Simulation summary

Crystal & Space group & System & Theory & Remark & Result \\
\hline
4H-SiC & P63mc & Pt on Si's site, 4H polytype, hexagonal (h) Si site, charge +2, no free-carrier scattering, averaged over directions & PBEsol (partly with r2SCAN force constants) + T-matrix and Boltzmann transport & the same calculation in r2SCAN missed its lab check on dopants that give free carriers; the defect's scattering is probably a little low; from a small supercell, whose images affect the defect strongly & defect density required to reduce the lattice thermal conductivity by 10% at 300 K 1.2e+18 cm⁻³; defect density required to reduce the lattice thermal conductivity by 50% at 300 K 3e+19 cm⁻³ \\
zinc-blende gallium arsenide & - & interstitial hydrogen (H$_{i}$), q = -1, no scattering by free electrons or holes & r2SCAN + T-matrix and Boltzmann transport & this method missed its lab check on dopants that give free carriers; the defect's scattering is probably a little low & defect density required to reduce the lattice thermal conductivity by 10% at 300 K 7.9e+18 cm⁻³; defect density required to reduce the lattice thermal conductivity by 50% at 300 K 1.4e+20 cm⁻³ \\
indium gallium zinc oxide (ZnInGaO$_4$) & R3m & erbium replacing gallium (Er$_{Ga}$), ordered structural model, uncharged defect, orientation-averaged & r2SCAN + T-matrix and Boltzmann transport & this method missed its lab check; the real, disordered material conducts heat much less well & defect density required to reduce the lattice thermal conductivity by 10% at 300 K 4e+19 cm⁻³ \\
zinc-blende GeSi & - & magnesium replacing germanium (Mg$_{Ge}$), ordered host lattice, charge-neutral defect, N↑ − N↓ = 2 & PBEsol (partly with r2SCAN force constants) + T-matrix and Boltzmann transport & the same calculation in r2SCAN missed its lab check; leaves out scattering by the defect's spin or reorientation; the change in the bonds probably reaches beyond the atoms calculated; rough, as its electronic state depends on the k-points; the real, disordered material conducts heat much less well & defect density required to reduce the lattice thermal conductivity by 10% at 300 K 2.6e+18 cm⁻³; defect density required to reduce the lattice thermal conductivity by 50% at 300 K 4.1e+19 cm⁻³ \\
cubic diamond (carbon) & - & interstitial iron (Fe$_{i}$), charge state +1, 1 unpaired electron, free-carrier scattering neglected & HSE06 (partly with r2SCAN force constants) + T-matrix and Boltzmann transport & the same calculation in r2SCAN missed its lab check on dopants that give free carriers; leaves out scattering by the defect's spin or reorientation; from a small supercell, whose images affect the defect strongly & defect density required to reduce the lattice thermal conductivity by 10% at 300 K 7.3e+17 cm⁻³; defect density required to reduce the lattice thermal conductivity by 50% at 300 K 9.4e+18 cm⁻³ \\
w-aluminum nitride & - & interstitial iron (Fe$_{i}$), q = +1, S = 3/2, without phonon–carrier scattering, orientational average & r2SCAN + T-matrix and Boltzmann transport & this method missed its lab check on dopants that give free carriers; the defect's scattering is probably a little low; leaves out scattering by the defect's spin or reorientation & defect density required to reduce the lattice thermal conductivity by 10% at 300 K 4.6e+18 cm⁻³; defect density required to reduce the lattice thermal conductivity by 50% at 300 K 6.7e+19 cm⁻³ \\
alpha-Ga2O3 & R-3c & As on Ga's site, neutral, averaged over directions & PBEsol (partly with r2SCAN force constants) + T-matrix and Boltzmann transport & the same calculation in r2SCAN missed its lab check; may not be converged in the phonon mesh & defect density required to reduce the lattice thermal conductivity by 10% at 300 K 1.4e+20 cm⁻³ \\
cubic indium phosphide & F$\bar{4}$3m & aluminum replacing indium (Al$_{In}$), charge-neutral & r2SCAN + T-matrix and Boltzmann transport & this method missed its lab check & defect density required to reduce the lattice thermal conductivity by 10% at 300 K 7.8e+18 cm⁻³; defect density required to reduce the lattice thermal conductivity by 50% at 300 K 1.1e+20 cm⁻³ \\
zinc-blende boron nitride & - & beryllium replacing boron (Be$_{B}$), q = -1, no scattering by free electrons or holes & PBEsol (partly with r2SCAN force constants) + T-matrix and Boltzmann transport & the same calculation in r2SCAN missed its lab check on dopants that give free carriers; the defect's scattering is probably a little low & defect density required to reduce the lattice thermal conductivity by 10% at 300 K 6.3e+19 cm⁻³; defect density required to reduce the lattice thermal conductivity by 50% at 300 K 9.8e+20 cm⁻³ \\
zinc-blende boron phosphide & - & carbon replacing boron (C$_{B}$), charge-neutral, 1 unpaired spin & HSE06 (partly with r2SCAN force constants) + T-matrix and Boltzmann transport & the same calculation in r2SCAN missed its lab check; leaves out scattering by the defect's spin or reorientation; from a small supercell, whose images affect the defect strongly & defect density required to reduce the lattice thermal conductivity by 10% at 300 K 6.1e+19 cm⁻³; defect density required to reduce the lattice thermal conductivity by 50% at 300 K 8.1e+20 cm⁻³ \\
silicon-I & - & interstitial copper (Cu$_{i}$), q = +1, no scattering by free electrons or holes & r2SCAN + T-matrix and Boltzmann transport & this method missed its lab check on dopants that give free carriers; rough, as an atom is too loosely held to be harmonic & defect density required to reduce the lattice thermal conductivity by 10% at 300 K 4e+18 cm⁻³; defect density required to reduce the lattice thermal conductivity by 50% at 300 K 9.8e+19 cm⁻³ \\
cubic boron arsenide & F$\bar{4}$3m & zirconium replacing boron (Zr$_{B}$), q = +1, Zr relaxed off-site, no electron–phonon scattering & HSE06 (partly with r2SCAN force constants) + T-matrix and Boltzmann transport & the same calculation in r2SCAN missed its lab check on dopants that give free carriers; from a small supercell, whose images affect the defect strongly & defect density required to reduce the lattice thermal conductivity by 10% at 300 K 2.5e+17 cm⁻³; defect density required to reduce the lattice thermal conductivity by 50% at 300 K 2.6e+18 cm⁻³ \\